Calculations on a near-interface hydrogen interstitial in a-HfO$_2$/ML-WS$_2$ (depth 0.4 Å in 1L-WS$_2$ (from interface 1), 1 O neighbours at q = +1, 1 Hf neighbours at q = -1) with TASK (remark: one site in one model; a metastable level in HSE06; its depth differs with its charge; the same calculation in HSE06 missed its lab check) yield a transition level above valence band of monolayer WS2 (0/-1) of 0.60 eV.